Simulation summary

| Crystal | System | Functional | Remark | Quadrupole coupling eQVzz/h of ⁷⁵As [MHz] |
|---|---|---|---|---|
| gallium monoarsenide | vanadium atom occupying a Ga lattice site, charge -1, spin 3/2, about C3v symmetry, nucleus: As with 4 Ga at 2.44 to 2.45 Å, 6.31 Å from the atom with the most spin, mean of 3 alike | r²SCAN on HSE06 geometries | rough, as it's sensitive to the k-mesh | -12.6 |